First-principles data

| formula | system | functional | remark | quadrupole coupling C_Q of ¹⁷O [MHz] |
|---|---|---|---|---|
| amorphous InGaZnO4 | O atom (bonded to 1 In, 1 Ga and 1 Zn; 3.73 Å from the defect) at interstitial H (charge +1; as a hydroxyl; nearest metals Ga at 2.4 Å, Zn at 2.5 Å, Zn at 2.7 Å, Zn at 2.8 Å and Ga at 2.9 Å) | HSE06 on r²SCAN geometries | such values missed their lab check; a learned potential made the glass; includes a lasting rearrangement of the glass | 5.81 |